Computed values

an O vacancy near the interface of amorphous SiO2 on amorphous InGaZnO4 (model 2), 2.3 Å into the amorphous InGaZnO4 from interface 1, at a site bonded to 1 Ga + 1 In + 1 Zn
functional: HSE06 hybrid DFT
remark: one site in one model; a metastable level; the glass itself may hold the carrier; includes a wider rearrangement of the stack; this method missed its lab check; includes rebonding
vertical level above valence band of amorphous InGaZnO4 (charge +1 to 0): 3.15 eV
relaxation energy after the vertical transition (charge +1 to 0): 1.14 eV
vertical level above valence band of amorphous InGaZnO4 (charge 0 to +1): 0.11 eV
relaxation energy after the vertical transition (charge 0 to +1): 1.90 eV
mass-weighted displacement ΔQ between the charge states (+1/0): 43.8 amu^½ Å